compound; space group; functional; remark; E_form [eV atom⁻¹]
NbIrCoAl; F-43m, cubic; TPSS; doubtful: it includes the strain energy of another functional's geometry; -0.55
NaGeN; P63mc, hexagonal; PET-OMAD-S (machine-learned potential); -; -0.23